{"formula": "CdNi₂Br₆", "sg": "P3̄1m, #162", "xc": "LDA", "net spin moment [μB per atom]": 0.4}